Computed values

isolated system of one neutral potassium atom and one neutral manganese atom, lowest of the calculated electronic states
functional: scalar-relativistic r²SCAN
gap from the lowest to the next electron configuration found with the atoms 1.5 Å apart: 0.20 eV
gap from the lowest to the next electron configuration found with the atoms 1.6 Å apart: 0.13 eV
gap from the lowest to the next electron configuration found with the atoms 1.8 Å apart: 0.44 eV
gap from the lowest to the next electron configuration found with the atoms 2 Å apart: 0.55 eV
gap from the lowest to the next electron configuration found with the atoms 2.2 Å apart: 0.46 eV
gap from the lowest to the next electron configuration found with the atoms 2.4 Å apart: 0.37 eV